First-principles data

Task: estimate the r2SCAN+U result for NiMnF6 (R-3).
Answer: mean atomic volume 11 Å3/atom

Task: estimate the HSE06 with spin-orbit coupling where it matters, over all directions result for Sr₃Ga₂O₆ (I4/mmm, #139).
Answer: electron effective mass m* 0.41 m0

Task: estimate the DFT-PBEsol result for IrB₂ (Pmmn, #59).
Answer: mean atomic volume 9 Å3/atom

Q: What does r2SCAN+rVV10 give for a (110)-oriented surface of ordered In₀.₇₅Ga₀.₂₅Bi (P4̄3m, #215)?
A: The γ_surf is 0.5 J/m2.

Task: estimate the DFT-PBEsol result for a (100)-oriented surface of Nb₃B₂ (P4/mbm, #127).
Answer: work function 3.9 eV
In the lab, Nb3B2 (P4/mbm) shows a work function of 3.37 eV (298 K).

Task: estimate the r2SCAN+U with 0 eV on Mn result for Ba₃Mn₂O₈ (R3̄m, #166) (u: Mn 0).
Answer: OER overpotential 0.95 V, free energy change from *OH to *O 1.16 eV and OH* binding free energy ΔG_OH -0.26 eV

Task: estimate the DFT-r2SCAN result for Mg₆Cu₂In (Immm, #71) (face: (0 1 0), rich: In).
Answer: surface energy of the most stable (010) termination in the In-rich limit 0.71 J/m2

Q: What does DFT-r2SCAN give for KZn₄P₃ (R3̄m, #166)?
A: The formation energy of the most stable exchange antisite pair is 1.78 eV.

Q: What does r2SCAN+U+rVV10 give for NbMoO₄ (Cmmm, #65)?
A: The modulus of rigidity is 81 GPa and the E is 216 GPa.

Q: What does r2SCAN+rVV10 give for Ag₂InAlSe₄ (I4̄, #82)?
A: The modulus of rigidity is 14 GPa and the E is 38 GPa.

Task: estimate the DFT-r2SCAN result for Mg₇Ag₂ (P3̄m1, #164).
Answer: net magnetization 0.0 μB per atom

Task: estimate the DFT-r2SCAN result for Al₃BC₃ (P6₃cm, #185).
Answer: mean atomic volume 11 Å3/atom

Task: estimate the DFT-r2SCAN result for GdDyC₄ (Cmmm, #65).
Answer: modulus of rigidity 46 GPa and E 123 GPa

Task: estimate the DFT-HSE06 result for Sr₂Zn₃O₅ (Amm2, #38).
Answer: computed lowest direct bandgap 3.50 eV

Q: What does r2SCAN+rVV10 give for Cd₃SiO₅ (P4/nmm, #129)?
A: The conduction-band density of states effective mass is 0.28 m0, the m*_DOS,h is 3.00 m0, the smallest vertical gap to the next band up among states near the conduction band edge is 3.28 eV, the lightest principal electron mass is 0.27 m0, the electron effective mass in the heaviest direction is 0.29 m0 and the magnitude of the exchange splitting of the conduction band edge is 0.00 eV.

Q: What does DFT-r2SCAN give for Cs₈Cd₇In₈WF₄₈ (Cm, #8)?
A: The E_f is -2.7 eV/atom.

Task: estimate the the study of doping limits (r2SCAN, against HSE06's band edges) result for Cu₂GaAlSe₄ (I4̄, #82).
Answer: upper limit of the Fermi level under n-type doping, measured down from the CBM 0.75 eV, lowest Fermi level attainable by p-type doping, referenced to the VBM -0.28 eV and doping limit (lesser of n-type and p-type) -0.28 eV

Task: estimate the band alignment in G0W0 (on r2SCAN's bands) result for the (121) surface of ScAlO3 perovskite (Pnma) (remark: about 0.5 eV less on a face of like energy).
Answer: G₀W₀ ionisation potential (IP) 9.02 eV and depth of the G0W0 conduction band minimum below the vacuum level at the most stable surface 1.31 eV

Q: What does a fit to the RPA's screening (on r2SCAN's bands) give for rhombohedral K₂Sn₂O₃ (R3̄m, #166)?
A: The screening wave vector is 1.19 Å⁻¹.

Q: What does DFT-r2SCAN give for NdNi₂Ge₂ (I4/mmm, #139)?
A: The E_f is -0.7 eV/atom.

Q: What does DFT-r2SCAN give for SrMg11Cu (C2/m)?
A: The bulk modulus B_0 is 39 GPa.

Task: estimate the DFT-r2SCAN result for the (10-10) surface of ScFe6Ge6 (P6/mmm).
Answer: γ_surf 1.4 J/m2

Q: What does r2SCAN+U, at the ground state's structure give for Rb₂KYF₆ (P2₁/c, #14)?
A: The estimated depth of the Ce³⁺ 5d level below the conduction band edge is 0.39 eV.

Task: estimate the r2SCAN+rVV10 result for a (101̄1)-oriented surface of BaLa₂Te₃ (P3̄m1, #164).
Answer: γ_surf 0.7 J/m2

Q: What does DFT-HSE06 give for CsTbS₂ (P6₃/mmc, #194) (remark: 4f levels left out)?
A: The computed lowest direct bandgap is 3.70 eV.

Q: What does DFT-r2SCAN give for a (010)-oriented surface of LuPdGa₂ (Cmcm, #63)?
A: The work function is 4.5 eV.

Task: estimate the r2SCAN+rVV10 result for CoNb3Se8 (P2/m).
Answer: E_f -0.8 eV/atom

Task: estimate the r2SCAN+rVV10 result for a (0001)-oriented surface of Sc₃TiO₆ (R3̄, #148) (remark: may be polar).
Answer: γ_surf 1.6 J/m2

Task: estimate the DFT-r2SCAN result for Ba₇CaBi₁₆O₄₈ (P3̄1m, #162).
Answer: net magnetization 0.0 μB per atom

Task: estimate the r2SCAN+rVV10 result for Nb2Pd (Fmmm).
Answer: γ (most stable face and termination) 1.95 J/m2 and WF of the most easily formed facet in its most stable termination 4.27 eV

Q: What does DFT-r2SCAN give for a (100)-oriented surface of cubic TiO?
A: The work function is 1.9 eV.
When TiO (phase not stated) is measured, the work function is 4.7 eV (photoemission spectroscopy).

Q: What does DFT-HSE06 give for Pb₄TiO₁₀ (P1̄, #2)?
A: The mean atomic volume is 13 Å3/atom.